delafossite AlAuO2 [R-3m] was studied in PBE, where its formation energy equals -1.87 eV per atom.
Within r2SCAN+rVV10, CdCl2-type NiCl2 (+2% (0001) biaxial strain) (remark: without LO-TO splitting) is found to have a highest zone-center phonon frequency of 269 cm⁻¹.
Experimentally, unstrained ZnAl2O4 (gahnite, Fd-3m) has a density of 4.6083 g/cm³ (X-ray density). Experimentally, unstrained ZnAl2O4 (gahnite, spinel, Fd-3m) has a = 8.085 Å (299 K, X-ray diffraction). ZnAl2O4 spinel [Fd-3m] (+2.25% uniaxial strain along [111]) was studied in PBEsol, where its lattice constant a equals 8.148 Å, its density equals 4.504 g/cm³, its mean distance to the nearest neighbour equals 1.932 Å, its shortest distance from Al to its first shell of neighbours equals 1.921 Å, its longest distance from Al to its first shell of neighbours equals 1.937 Å and its mean transverse strain equals -0.475 %.
Pd2Mn [Pnma] (+2% (001) biaxial strain) was studied in PBEsol, where its net magnetic moment equals 0.00 μB per atom.